Calculated properties

A surface Ir atom (bonded to 9 Ir, and to Cl of the adsorbate; level with the adsorbate-free surface's top heavy atom; one of 3 alike) beside reacted SiHCl3 (split into Cl2Si (on Ir), H (on Ir) and Cl (on Ir)) on uncovered (111) face of iridium (surface coverage 0.98 nm⁻²) was studied in r2SCAN on r2SCAN+rVV10 geometries (remark: other products may be lower), where its Bader effective charge of iridium in the ground state equals 0.04 e and its net Bader charge of the core-ionized iridium atom, core-hole charge included equals -0.11 e. Ir adatom on a free-standing 1H-MoS2 monolayer containing a single top-layer S vacancy (initial adsorption site, atom arriving from below) was studied in r2SCAN+rVV10, where its Bader charge on the Ir atom equals 0.21 e, its atomic moment of iridium by Hirshfeld analysis equals 0.62 μB, its net magnetic moment (spin) equals 1 μB, its closest Ir–S distance equals 2.20 Å and its closest Ir–Mo distance equals 2.66 Å.